First-principles data

| crystal | system | functional | mean Z* of Nb [e] | mean Z* of Hf [e] | mean Z* of Sr [e] | mean Z* of O [e] |
|---|---|---|---|---|---|---|
| polar orthorhombic (Pca21) HfO2 with Sr on 6.25% of the cation sites and Nb on 12.5% of the cation sites | stress-free, one quasi-random Hf26Nb4Sr2O64 cell | r²SCAN+rVV10 | 6.15 | 5.26 | 2.65 | -2.61 |